First-principles data

Task: estimate the PET-MAD-S 1.6 (machine-learned potential) result for ZrIn2Ga (I4/mmm).
Answer: bulk modulus 82 GPa